Computed values

| Formula | Case | Method | Remark | Result |
|---|---|---|---|---|
| otherwise H-covered Si(001)-(2×1) with SB steps (rebonded) | reaction C2H2(g) → C2H2* (addition to dangling bonds; one C atom bonds to each site) at two neighbouring rebonded atoms at a step's foot (bare Si and bare Si), surface supercell of 4.73 nm² | HSE06-D3(BJ)//r²SCAN+rVV10 | r2SCAN+rVV10 missed its lab check on barriers; a barrierless path may exist | activation energy from the adsorbed state 0.06 eV; apparent activation energy (TS relative to the separated reactants) -0.94 eV; reverse barrier 2.47 eV; overall reaction barrier, maximum energy rise from any state to a subsequent state 0.06 eV |
| (101)-oriented alpha-cristobalite SiO2 with a silanol number of 4.9 OH/nm2 (all single silanols) | reaction O-H* + TiBr4 → O-TiBr3* + HBr (first ligand exchange), simulation cell of area 1.63 nm² | rev-vdW-DF2//r²SCAN+rVV10 | r2SCAN+rVV10 missed its lab check on barriers | activation energy from the adsorbed state 0.60 eV; ΔE‡ relative to separated reactants 0.01 eV; reverse barrier from the adsorbed products 0.61 eV; overall E_a (max. rise from any state to a later state, incl. desorption) 0.60 eV |
| amorphous Si3N4 with surface densities of 4.3 NH2 and 4.3 NH per nm² | reaction N-H* + WOCl4 → N-WCl4(OH)*, supercell area of 1.16 nm² | HSE06-D3(BJ)//r²SCAN+rVV10 | r2SCAN+rVV10 missed its lab check on barriers; includes a surface proton's move; its edge-sharing tetrahedra may be unusually reactive; one patch of a glass that a learned potential made; other bonds change too; the slab has a lower form | activation barrier from the adsorbed state 1.30 eV |
| clean Si(001)-2x1 surface whose first and second atomic layers are Ge | reaction Si2H6(g) → SiH3* + SiH3* (dissociative adsorption; the two halves go to neighbouring atoms of two dimers in one row) at whichever two nearby dimer atoms give the lowest path (bare Ge and bare Ge), surface supercell of 2.36 nm² | rev-vdW-DF2//r²SCAN+rVV10 | r2SCAN+rVV10 missed its lab check on barriers | activation energy from the adsorbed state 1.01 eV; apparent activation energy (TS relative to the separated reactants) 0.54 eV; reverse barrier 1.91 eV; overall reaction barrier, maximum energy rise from any state to a subsequent state 1.01 eV |